DFT results

Calculations on SrSi4O9 [C2, No. 5] with BLYP (remark: doubtful: it includes the strain energy of another functional's geometry) yield a formation energy from the elements of -2.86 eV atom⁻¹.

Calculations on Mo2TiS8 [P-3m1, No. 164] with rev-vdW-DF2 yield a formation energy from the elements of -0.51 eV atom⁻¹.

With LDA, we obtain for Pb5Te2I6 [C2/m] (remark: doubtful: it includes the strain energy of another functional's geometry) a formation energy from the elements of -0.69 eV atom⁻¹.

With mBEEF, we obtain for CuS2C2O6F6 [P-1, No. 2] (remark: doubtful: it includes the strain energy of another functional's geometry) a formation energy from the elements of -1.52 eV atom⁻¹.